| crystal | system | theory | remark | result |
|---|---|---|---|---|
| TiN(111) with the next layer's N sites all occupied by O, H on one in three O, and the product of MoOF4 reacting at O-H* to give O-MoOF3* and HF | reaction MoOF3* + H2 → MoHF3(OH)*, 0.93 nm² supercell, gas pressure 10 Pa | transition-state theory on rev-vdW-DF2//r²SCAN+rVV10 | not checked against measurements; with estimated vibrations | log10 of the first-order rate constant for reaction of the adsorbed species, in s⁻¹, at 250 °C -6.4 |
| bare Ru(0001) | tris(acetylacetonato)rhodium adsorbed, 1.57 nm² cell, gas at 10 Pa | transition-state theory on rev-vdW-DF2//r²SCAN+rVV10 | this method missed its lab check on desorption; crowded by its periodic images; the adsorbed molecule has a nearly broken bond | log10(equilibrium coverage) of the molecularly adsorbed species at 250 °C, as a fraction of sites and with reactions neglected 0.0 |